Calculated properties

- monoclinic hafnium dioxide, C in an interstitial position (C_{i}), ground-state structure at each charge state q: DFT-HSE06 (remark: not checked against measurements) lowest principal value of the elastic dipole (positive if it expands the crystal) (charge +4, Fermi level at the valence band top) -5.7 eV, middle principal value of the elastic dipole (positive if it expands the crystal) (charge +4, Fermi level at the valence band top) 8.0 eV, highest principal value of the elastic dipole (positive if it expands the crystal) (charge +4, Fermi level at the valence band top) 23.6 eV
- 4H-SiC [P63mc], O on C's site, in its lowest form at each charge: DD-r2SCAN (remark: not checked against measurements) lowest principal value of the elastic dipole (positive if it expands the crystal) (charge +2, Fermi level at the valence band top) -8.5 eV, middle principal value of the elastic dipole (positive if it expands the crystal) (charge +2, Fermi level at the valence band top) 0.8 eV, highest principal value of the elastic dipole (positive if it expands the crystal) (charge +2, Fermi level at the valence band top) 0.8 eV